Calculated properties

- amorphous SiO2 with 4.1 OH/nm², reaction O-H* + Ru(EtCp)(dmpd) → O-Ru(EtCp)* + Hdmpd (Ru(EtCp)(dmpd) = (2,4-dimethylpentadienyl)(ethylcyclopentadienyl)ruthenium), lateral cell area 1.45 nm², under 10 Pa of gas: transition-state theory on r²SCAN+rVV10 (remark: this method missed its lab check on sticking probabilities; an approximate top, which may be no true saddle; one patch of a glass that a learned potential made; the slab has a lower form) Ea(from adsorbed state, 250 °C) in the Arrhenius rate law 0.56 eV, log10 of the forward prefactor in s⁻¹ at 250 °C, with the adsorbed state as the initial state 12.7, log10 of the rate constant from the adsorbed state in s⁻¹ at 250 °C 7.3, log10 of the reverse rate constant in s⁻¹ at 250 °C 9.6, log10 of the gross forward rate per site in s⁻¹ at 250 °C, not corrected for the reverse reaction 3.7
- low-density amorphous InGaZnO4 (5.53 g/cm³), O atom (neighbours Ga at 1.84 Å (which has 4 O), Ga at 1.85 Å (4 O), Zn at 2.05 Å (5 O); 3.44 Å from the defect) at an O vacancy (charge 0; the missing O was bonded to 2 In and 1 Ga; nearest metals In at 1.5 Å, In at 2.0 Å, Ga at 2.9 Å, Ga at 3.2 Å and In at 3.2 Å): LAK with a full core hole on r²SCAN geometries (remark: such values missed their lab check; a learned potential made the glass) O K-edge absorption onset shift relative to the same atom without the defect -0.13 eV, O K-edge XAS centroid shift vs. the same atom in the defect-free structure -0.07 eV
- amorphous In-Ga-Zn oxide (In:Ga:Zn = 1:2:1), O vacancy holding one H (charge 0; as H on metal; the missing O was bonded to 1 In, 1 Ga and 1 Zn; nearest metals Ga at 1.8 Å, In at 2.1 Å, Zn at 2.5 Å, Ga at 2.9 Å and Zn at 3.1 Å): LAK on r²SCAN geometries (remark: not checked against measurements; a learned potential made the glass; it may ionize in a larger cell; this form is never the stable one in HSE06) rms width of the whole ESR spectrum from In, Ga and H hyperfine coupling 214.0 mT, square root of the second central moment of the full EPR spectrum due to In, Ga and H hyperfine interactions without the nucleus contributing most 54.4 mT, spin PR (fraction of the ~170-atom supercell) 0.055
- gaseous CaF, name: calcium monofluoride: ωB97M-V//ωB97X-D3(BJ) (remark: not checked against measurements) ionisation energy (vertical) 5.78 eV, adiabatic ionization potential 5.73 eV, EA_v 0.96 eV, AEA 0.99 eV, VDE of the anion 1.01 eV
- the reaction CH2CN* → CHCN* + H* on Ni(111): harmonic transition-state theory on r²SCAN+rVV10//rev-vdW-DF2 (remark: the same calculation in rev-vdW-DF2 missed its lab check on barriers) log10(kf/s⁻¹) at 200 °C 4.3, log10(kf/s⁻¹) at 300 °C 5.8, log10(kf/s⁻¹) at 400 °C 6.9, base-10 logarithm of the per-site reverse rate constant in s⁻¹ at 300 °C and unit coverages 6.6
- the reaction Ru(acac)3(g) + 3 HCHO(g) → Ru(s) + 27/4 C2H4(g) + 9/2 CO2(g), acac: acetylacetonate: ωB97M(2) with measured sublimation enthalpies (remark: the same calculation in ωB97M-V missed its lab check) enthalpy of reaction at 298 K 0.04 eV
- bromellite (beryllium monoxide), Mo_i center, atoms exchanged with reservoirs of the pure elements: rev-vdW-DF2 with HSE06 band edges (remark: a lower state may be missing; not checked against measurements) defect formation energy E^f for a mid-gap Fermi level 13.11 eV, energetically most favorable charge state, Fermi level halfway between VBM and CBM 1 e
- elementary step C2H4_ads → 2 CH2_ads at the Si-terminated tetragonal WSi2(112) surface: harmonic transition-state theory on RPBE//rev-vdW-DF2 (remark: the surface itself rearranges) base-10 logarithm of the per-site reverse rate constant in s⁻¹ at 300 °C and unit coverages 0.0